| Formula | Space group | Functional | Size of the spin polarisation at Fermi level [%] | Lead of parallel spins over the best other order [meV per magnetic atom] |
|---|---|---|---|---|
| hexagonal CuCaSi | P6<sub>3</sub>/mmc | r²SCAN+rVV10 | 49 | 5 |